DFT results

Y3Pd2 (R-3), (10-10) surface by r²SCAN+rVV10 → surface formation energy 1.26 J/m^2
La6IrO12 (#148) by Boltzmann equation in r²SCAN → coherence fraction κC/(κP + κC) at room temperature from r2SCAN BTE calculations 9.36 %, average phonon linewidth-to-frequency ratio at room temperature from the Boltzmann transport equation with r2SCAN 2.47 %
MgSnP2 (#122) by derived from AMSET without the carriers' screening of phonons (r²SCAN's bands fitted to HSE06's, with spin-orbit coupling), and from the phonons' Boltzmann equation (r²SCAN+rVV10) → peak n-type ZT at 900 K with the lattice thermal conductivity scaled from 300 K 0.432
YTa3O9 (#11) by r²SCAN → cell volume per atom 11.7 Å³ per atom
Ag2InGaO4 (#12) by r²SCANh → calculated E_gap 1.63 eV
CsGa7 (#166) by r²SCAN → modulus of elasticity in shear 25 GPa, Young's modulus 64 GPa
CaRu2O6 (P-31m), (11-22) surface by r²SCAN → surface formation energy 1.02 J/m^2
Sc2SBr2 (#156), (10-10) face by r²SCAN+rVV10 (remark: perhaps lowered by a distortion) → surface formation energy 0.18 J/m^2